[WC] Al₅CuTi₂ (No. 123): average DOS within approximately ±0.2 eV of the Fermi level = 0.950 states/eV per atom
[DFT (PBEsol)] Ba₂Cu₃O₆Sr (No. 12): formation energy from the elements = -1.70 eV per atom
[DFT-LDA] GaNi₃ (No. 221): average DOS within approximately ±0.4 eV of the Fermi level = 1.109 states/eV per atom, spin polarisation in the vicinity of the Fermi level = -21.61 %, highest spin moment of any atom = 0.236 μB
[DFT-LDA] Mg4Bi2AsPO12 (Amm2): calculated band gap = 3.45 eV